Calculated properties

Within r²SCAN, cubic Au3TaSe4 [No. 215] is found to have an electron effective mass m* of 0.19 m_0. Pb5S2I6 [C2/m] was studied in HSE12s, where its electron effective mass m* equals 0.44 m_0. Within GGA-PBEsol, tetragonal SrCu2SiS4 [No. 121] (remark: doubtful) is found to have an electron effective mass m* of 0.50 m_0. Within HSE12, monoclinic Ag2HgGeO2Te2 [No. 5] is found to have an electron effective mass m* of 0.12 m_0.